Simulation summary

tetragonal copper manganese arsenide (001), top layer Mn, then As by r²SCAN → surface energy 0.8 J/m2
monoclinic Ba₂Gd(BO₃)₂Cl (100) (P2₁/m, no. 11), top layer O, then Ba by r²SCAN → surface energy 0.6 J/m2
Heusler Ni₂TiSn (110), top layer Ni₂TiSn, then Ni₂TiSn by r²SCAN → surface energy 1.6 J/m2
orthorhombic DyCrB₄ (100) (Pbam, no. 55), top layer B (out of DyCrB₂), then B, DyCrB (out of DyCrB₂) and B by r²SCAN → surface energy 3.2 J/m2
tetragonal YTiGe (101) (P4/nmm, no. 129), top layer half a layer of Ge, then Ti by r²SCAN → surface energy 1.7 J/m2
VAuGa (P4/nmm), (101) surface, ending in Ga over V by r²SCAN → surface energy 1.4 J/m2
BaHo2PdO5 (P4/mbm), (100) surface, ending in Ho over 2 O by r²SCAN → surface energy 1.7 J/m2
hexagonal TmCuGe (101̄2) (P6₃/mmc, no. 194), top layer CuGe, then 2 Tm by r²SCAN → surface energy 1.3 J/m2